Computed values

formula, system, functional, remark, harmonic wavenumber [cm-1]
a-SiO₂ surface at a coverage of 4.1 OH/nm², "loss peak (mostly the O-H stretch of hydrogen-bonded OH bonded to Si) in the infrared difference spectrum (after less before, reacting groups only, field normal to the surface, 20 cm-1 line width) of the step O-H* + (O)2Hf(C5H5)(NMe2)* → (O)3Hf(C5H5)* + HNMe2 (earlier: HfCp(NMe2)3 binds at O-H and loses NMe2 as HNMe2, then the grafted group loses NMe2 as HNMe2 to another O-H), slab model with a cell area of 1.5 nm²", r²SCAN+rVV10, "such values missed their lab check in r2SCAN+rVV10; one small patch, and a learned potential made the glass; the product may have lower forms", 3601